First-principles data

r²SCAN+rVV10 gives a single Mg adatom on the Pt(100) surface a dTS(ad–Pt), shortest, lowest-barrier hop of 2.47 Å, a vertical distance above the clean surface's outermost atom at the saddle of the minimum-barrier hop of 2.01 Å, a Bader charge at the transition state for the most favourable hop of 1.41 e and an adatom spin moment magnitude (Hirshfeld) at the lowest-barrier hopping saddle point of 0.00 μ_B.